First-principles data

Crystal & Case & Theory & Remark & Binding energy E$_{b}$ of the oxygen 1s level with respect to the vacuum level of the surface without adsorbates (calibrated to one measured line) [eV] & O 1s binding energy shift relative to the substrate peak [eV] \\
\hline
F-terminated amorphous HfO$_{2}$ (6.7 F nm⁻²) & surface O atom (bonded to 3 Hf, and to B of the adsorbate; 3.0 Å below the adsorbate-free surface's top heavy atom) beside intact adsorbed BCl3, coverage 0.84 per nm² & PBEsol ΔSCF on r²SCAN+rVV10 geometries & its lab check passed, but had no case like this; one small patch, and a learned potential made the glass; the surface is metastable, as it has a lower form & 537.47 & 1.69 \\